Calculated properties

We ran WC on Cr incorporated on the Zr sublattice in Zr₂Si (I4/mcm, No. 140) (doped with 25% chromium) and found that its N(E) within ~0.4 eV of EF is 0.758 states/eV per atom, its spin polarisation of the electronic states near the Fermi level is 21.84 %, its net spin magnetization integrated over the cell is 1.412 μB and its largest local spin magnetic moment μ_spin is 1.907 μB.
We ran vdW-DF on CaAg₂Si₂ (Fmmm, No. 69) and found that its N(E) within ~0.4 eV of EF is 0.288 states/eV per atom.
When Zn incorporated on the Al sublattice (site 4 of 5) in Ca₂AgAl₇ (C222, No. 21) (1 in every 21 substituted) is calculated with PBEsol, the N(E) within ~0.4 eV of EF is 0.292 states/eV per atom.
We ran r2SCAN on Si incorporated on the Al sublattice in B20 PtAl (1 in every 16 substituted) and found that its N(E) within ~0.4 eV of EF is 0.106 states/eV per atom.